When Ti6AlInC2 (Pmma) (2 + 2 superlattice) is calculated with DFT-PBEsol, the density of states within about 0.4 eV of the Fermi level is 0.667 states/eV per atom.